First-principles data

## orthorhombic Co-Ni-Rh-Al compound CoNi$_2$RhAl$_4$ (Imma, #74)
DFT (PBEsol) results
theoretical density: 6.662 g/cm^3
⟨d$_{NN}$⟩: 2.485 Å
length of lattice vector a: 5.752 Å
b-axis lattice constant: 8.181 Å
lattice parameter c: 8.203 Å

## epsilon-tricobalt nitride
DFT (PBE) results
remark: doubtful
theoretical density: 8.145 g/cm^3
experimental value: Co3N (hexagonal close-packed): density 7.92 g/cm³

## L12 LaPb$_3$ (Pm-3m, #221), biaxially strained by -2% in the (001) plane
DFT (r2SCAN) results
theoretical density: 10.54 g/cm^3
⟨d$_{NN}$⟩: 3.429 Å
smallest first-neighbour distance of lanthanum: 3.429 Å
distance from La to its farthest first-shell neighbor: 3.516 Å
lattice strain Δd/d$_0$ of the (001) planes: 2.881 %

## rhombohedral B$_5$N$_3$Sb$_2$ (R3m, #160)
DFT (PBEsol) results
theoretical density: 5.452 g/cm^3
⟨d$_{NN}$⟩: 1.804 Å
length of lattice vector a: 2.742 Å
lattice parameter c: 47.64 Å
mean bond length between the Sb site and its 4 nearest neighbours: 2.632 Å

## Zn4WO7 (F-43m)
DFT (LDA) results
remark: doubtful
theoretical density: 6.117 g/cm^3
length of lattice vector a: 8.459 Å
mean bond length between the W site and its 6 nearest neighbours: 1.931 Å

## cubic lithium indium iridium oxide LiInIr$_4$O$_8$ (F-43m, #216), biaxially strained by +1% in the (001) plane
DFT (PBE) results
theoretical density: 9.511 g/cm^3
⟨d$_{NN}$⟩: 2.099 Å
smallest first-neighbour distance of lithium: 2.185 Å
distance from Li to its farthest first-shell neighbor: 2.185 Å
lattice strain Δd/d$_0$ of the (001) planes: -1.233 %

## rhombohedral Ti$_2$Si$_4$C$_5$ (R-3m, #166)
rVV10 results
theoretical density: 3.672 g/cm^3
⟨d$_{NN}$⟩: 1.959 Å
length of lattice vector a: 3.065 Å
lattice parameter c: 44.71 Å
mean bond length between the Ti site and its 6 nearest neighbours: 2.260 Å

## monoclinic manganese chromium telluride MnCr$_2$Te$_4$ (C2/m, #12)
DFT (PBEsol) results
theoretical density: 7.043 g/cm^3
⟨d$_{NN}$⟩: 2.698 Å
length of lattice vector a: 13.48 Å
b-axis lattice constant: 3.956 Å
lattice parameter c: 6.870 Å
β (conventional cell): 120.5 degrees